DFT-HSE06 run on zinc-blende indium(III) phosphide [F-43m, cubic], point defect As_In, defect charge of +2 finished: on-site force constant of As (in any direction) = 12.1 eV/Å²
RPBE//rev-vdW-DF2 run on reaction Ru(CH2CHCHCH2)(PhEt)(g) + 16 O2(g) → Ru(s) + 12 CO2(g) + 8 H2O(g), PhEt: ethylbenzene (remark: this method missed its lab check, putting depositions too far uphill) finished: electronic reaction energy = -65.94 eV, reaction free energy with each gas at 1 bar (200 °C) = -67.28 eV, reaction free energy with each gas at 1 bar (300 °C) = -67.64 eV, reaction free energy with each gas at 1 bar (400 °C) = -68.01 eV